Calculated properties

Q: What does PBEsol on r2SCAN+rVV10 geometries give for a polar o-phase (Pca21) ZrO2 (100) film with 6 layers of metal ions and vacuum on both sides (polar axis c, 1×2 cell, bare, doped with 1 Nb for Zr and 1 N for O per 51 Å² cell, dopants in the second cation layer) (remark: not checked against measurements)?
A: The solution energy (taking up monoclinic NbON and giving off monoclinic ZrO2) is 0.430 eV per Nb and the change on doping in the vacuum-level step (face near the dopants minus far face) is -0.14 eV.